Calculated properties

pristine Ir(111) slab, band of the in-plane vibration of H bonded to three Ir (the lower in wavenumber of 2 such; one mode per cell) at the reacting site before the step OMe* + H* → MeOH (earlier: MeOH dissociates at a bond to H), supercell cross-section 1.0 nm²; PBEsol (remark: such values missed their lab check in r2SCAN+rVV10); harmonic frequency 653 cm⁻¹
GaAs, silicon–arsenic complex (SiGa–AsGa), charge +1, Cs symmetry, local vibrational mode: the highest of 3, mainly a stretch of As-Si; RPBE at r²SCAN's lattice (remark: the cell may be too small); harmonic frequency calculated in the 64-atom host supercell with one k-point 394 cm⁻¹
pristine Ru(0001) slab, gain peak (mostly the antisymmetric C-H stretch of CH3 bonded to In) in the infrared difference spectrum (after less before, reacting groups only, field normal to the surface, 20 cm-1 line width) of the step InMe3 → InMe2* + Me*, supercell cross-section 1.0 nm²; r²SCAN+rVV10 (remark: such values missed their lab check in r2SCAN+rVV10; the product may have lower forms); harmonic frequency 3122 cm⁻¹
hydroxylated (101) face of α-cristobalite SiO2 with 4.9 OH nm⁻² present as single silanols, band of the O-H stretch of weakly hydrogen-bonded OH bonded to Si (the lower in wavenumber of 2 such; one mode per cell) at the reacting site before the step Sn-O-H* + HfCl4 → Sn-O-HfCl3* + HCl (earlier: SnCl4 binds at O-H and loses Cl as HCl, then H2O replaces the grafted group's Cl with OH, releasing HCl (three times)), supercell cross-section 1.6 nm²; r²SCAN+rVV10 (remark: such values missed their lab check in r2SCAN+rVV10); harmonic frequency 3679 cm⁻¹; harmonic vibrational frequency upon H-to-D isotopic substitution 2680 cm⁻¹
H2S/zb-ZnS(110) (one molecule per top-layer Zn, 1/3 dissociated into SH and H), band of the rock of SH2 bonded to Zn (the lower in wavenumber of 2 such; 2 modes per cell) at the reacting site after the step S-H* + MoO2Cl2 → S-MoO2Cl* + HCl, supercell cross-section 1.2 nm²; PBEsol (remark: the product may have lower forms); intensity-weighted ⟨ν̃_harm⟩ 631 cm⁻¹
amine-functionalized monoclinic HfO2(001) (3.8 bridging NH2 per nm², 3.8 bridging OH per nm²), band of the Hf-O stretch of O bonded to Hf and Mo (mixed with the skeletal bend at Mo bonded to Cl, N and four O; the lower in wavenumber of 2 such; one mode per cell) at the reacting site after the step N-H* + MoO2Cl2 → N-MoO2Cl* + HCl, supercell cross-section 1.1 nm²; PBEsol (remark: such values missed their lab check in r2SCAN+rVV10; the product may have lower forms; less sure, as it couples to atoms that were held); harmonic frequency 389 cm⁻¹
Ge, sulfur–carbon complex (SGe–CGe), at the measured lattice, charge 0, C3v symmetry, local vibrational mode: the highest of 2, 2-fold degenerate; RPBE; harmonic frequency calculated in the 64-atom host supercell with one k-point 685 cm⁻¹
amorphous Si3N4 with 4.3 NH2/nm² and 4.3 NH/nm², band of the rock of NH2 bonded to Si (mixed with the wag of NH2 bonded to Hf and Si; the higher in wavenumber of 2 such; one mode per cell) at the reacting site after the step N-H* + HfCl4 → N-HfCl3* + HCl, supercell cross-section 1.2 nm²; rev-vdW-DF2 (remark: such values missed their lab check in r2SCAN+rVV10; one small patch, and a learned potential made the glass; the product may have lower forms); harmonic frequency 865 cm⁻¹
a-InGaZnO4 with 6.9 surface OH sites per nm², band of the bend of OH bonded to Ga (mixed with the bend of OH bonded to two Zn; the higher in wavenumber of 2 such; one mode per cell) at the reacting site after the step O-H* + AlMe3 → O-AlMe2* + CH4, supercell cross-section 1.2 nm²; PBEsol (remark: such values missed their lab check in r2SCAN+rVV10; one small patch, and a learned potential made the glass; the product may have lower forms); harmonic frequency 972 cm⁻¹
4H-SiC, silicon-site beryllium (BeSi), 4H polytype, charge -2, C3v symmetry, local vibrational mode: the 3rd highest of 3, mostly of atoms other than the defect's Be, 2-fold degenerate, in a phonon gap; HSE06 at r²SCAN's lattice (remark: its lab check passed, but had no case like this); harmonic vibrational frequency 664 cm⁻¹
alpha-Al2O3 in No. 167, silicon–silicon complex (SiAl–SiAl), charge -2, C3 symmetry, local vibrational mode: the highest of 2, 2-fold degenerate; RPBE at r²SCAN's lattice (remark: its lab check passed, but had no case like this); harmonic vibrational frequency 962 cm⁻¹
bare Mo(110), band of the bend of OH bonded to three Mo (the lower in wavenumber of 2 such; one mode per cell) at the reacting site before the step OH* → O* + H* (earlier: OH is adsorbed alone), 1.1 nm² cell; PBEsol (remark: such values missed their lab check in r2SCAN+rVV10); harmonic frequency 546 cm⁻¹
cubic Y2O3 in Ia-3, Si on Y's site next to a vacancy of O, charge +2, C1 symmetry, local vibrational mode: the 3rd highest of 4, mainly a stretch of O-Si; r2SCAN (remark: its lab check passed, but had no case like this); harmonic vibrational frequency 765 cm⁻¹; harmonic LVM frequency ω with ³⁰Si instead of ²⁸Si as the defect Si atom 756 cm⁻¹; ¹⁸O-labelled mode wavenumber in the harmonic approximation (label replacing one ¹⁶O at 1.69 Å from the Si of the defect) 745 cm⁻¹
diamond cubic Si in Fd-3m, B on Si's site next to interstitial Fe, charge +1, Cs but nearly C3v symmetry, local vibrational mode: the highest of 2; PBEsol at r²SCAN's lattice; harmonic frequency calculated in the 64-atom host supercell with one k-point 627 cm⁻¹
wurtzite ZnO in P63mc, N on O's site next to Na on Zn's site, charge -1, C3v symmetry, local vibrational mode: the highest of 2, 2-fold degenerate; r2SCAN (remark: its lab check passed, but had no case like this); harmonic vibrational frequency 624 cm⁻¹; harmonic wavenumber after ¹⁴N → ¹⁵N isotopic substitution at the defect N atom 606 cm⁻¹
AlAs, vacancy–beryllium complex (VAs–BeAl), charge -1, Cs symmetry, local vibrational mode: the 2nd highest of 3; r2SCAN; harmonic vibrational frequency 546 cm⁻¹; harmonic frequency calculated in the 64-atom host supercell with one k-point 539 cm⁻¹
pristine Al(111) slab, band of the symmetric C-H stretch of CH3 bonded to N (2 modes per cell) at the reacting site before the step SiMe3* → SiMe2* + Me* (earlier: SiMe3(NMe2) dissociates at its bond to NMe2), supercell cross-section 1.1 nm²; r²SCAN+rVV10 (remark: such values missed their lab check in r2SCAN+rVV10); intensity-weighted ⟨ν̃_harm⟩ 2969 cm⁻¹; anharmonic frequency (Morse estimate) 2833 cm⁻¹; harmonic vibrational frequency upon H-to-D isotopic substitution 2131 cm⁻¹
InP, hydrogen–cadmium complex (H_i–Cd_In), charge 0, C3v symmetry, local vibrational mode: the 3rd highest of 3 found about its light atoms, mostly of atoms other than the defect's H, in a phonon gap; HSE06 at r²SCAN's lattice (remark: its lab check passed, but had no case like this); harmonic frequency calculated in the 64-atom host supercell with one k-point 224 cm⁻¹
GaSb, hydrogen–hydrogen complex (H_i–H_i), charge 0, C1 but nearly Cs symmetry, local vibrational mode: the highest of 4, mainly a stretch of H-H; RPBE at r²SCAN's lattice; harmonic frequency calculated in the 64-atom host supercell with one k-point 3993 cm⁻¹
monoclinic ZrO2 in No. 14, titanium–carbon complex (TiZr–CO), charge +4, at a 3-fold site of O, C1 symmetry, local vibrational mode: the highest of 2, mainly a stretch of O-C; PBEsol at r²SCAN's lattice (remark: its lab check passed, but had no case like this; the structure may be metastable in r2SCAN); harmonic vibrational frequency 1424 cm⁻¹
pristine Rh(111) slab, band of the bend of CH bonded to two C and Rh (mixed with the C-C stretch of CH bonded to two C and Rh; the 3rd highest in wavenumber of 6 such; 2 modes per cell) at the reacting site after the step RuCp2 → Ru(C5H5)* + C5H5*, supercell cross-section 1.0 nm²; rev-vdW-DF2 (remark: such values missed their lab check in r2SCAN+rVV10; the product may have lower forms); intensity-weighted ⟨ν̃_harm⟩ 1024 cm⁻¹
ZnTe, phosphorus–aluminum complex (PTe–AlZn), charge 0, C3v symmetry, local vibrational mode: the 2nd highest of 6 found about its light atoms, 2-fold degenerate; PBEsol at r²SCAN's lattice (remark: the defect has a further local mode, which wasn't calculated; further local modes may be missing); harmonic frequency calculated in the 64-atom host supercell with one k-point 317 cm⁻¹
GaN, sulfur–boron complex (SN–BGa), charge +1, Cs symmetry, local vibrational mode: the highest of 8; r2SCAN; harmonic vibrational frequency 816 cm⁻¹; harmonic vibrational frequency with the defect's ¹¹B replaced by ¹⁰B 839 cm⁻¹
ZnSe, hydrogen–lithium complex (H_i–Li_Zn), charge 0, C3v symmetry, local vibrational mode: the 2nd highest of 3, 2-fold degenerate; PBEsol at r²SCAN's lattice (remark: the cell may be too small); harmonic frequency calculated in the 64-atom host supercell with one k-point 444 cm⁻¹